DFT results

| crystal | symmetry | case | theory | remark | result |
|---|---|---|---|---|---|
| 4H-SiC | P6₃mc | Al atom occupying a C lattice site (Al_C), 4H, Al_C(h), off-center and interstitial-plus-vacancy-like, charge +4, 1 unpaired electron, [Al_C] = 1e20 cm⁻³, free-carrier scattering not included | PBEsol (partly with r2SCAN force constants) + T-matrix and Boltzmann transport | the same calculation in r2SCAN missed its lab check on dopants that give free carriers; the defect's scattering is probably a little low; leaves out scattering by the defect's spin or reorientation; rough, as its electronic state depends on the k-points; sensitive to a small gap between the defect's levels | phonon thermal conductivity normal to the c-axis at 300 K 122 W m⁻¹ K⁻¹; lattice thermal conductivity along the c axis at 300 K 109 W m⁻¹ K⁻¹ |
| ZnInGaO4 | R3m | Mn on Zn's site, ordered model, charge +1, 4 unpaired electrons, no free-carrier scattering, 1e20 defects/cm³, averaged over directions | PBEsol (partly with r2SCAN force constants) + T-matrix and Boltzmann transport | the same calculation in r2SCAN missed its lab check on dopants that give free carriers; leaves out scattering by the defect's spin or reorientation; the real, disordered material conducts heat much less well | κL (300 K, defect mass perturbation only) 22.6 W m⁻¹ K⁻¹ |
| β-Si₃N₄ | P6₃/m | Au at an interstitial site (Auᵢ), charge state +1, free-carrier scattering neglected, defect concentration 1 × 10²⁰ cm⁻³, directionally averaged | PBEsol (partly with r2SCAN force constants) + T-matrix and Boltzmann transport | the same calculation in r2SCAN missed its lab check on dopants that give free carriers; the defect's scattering is probably a little low; this method makes the pure crystal's conductivity far too high | lattice thermal conductivity κL at 300 K with the defect modeled as a massless force-constant perturbation 133 W m⁻¹ K⁻¹ |